DFT results

gaseous RuBr2 (name: ruthenium dibromide) was studied in ωB97X-D3(BJ), where its distance from the ruthenium centre to a ligand bromine atom equals 2.370 Å and its Br–Ru–Br angle equals 180 degrees.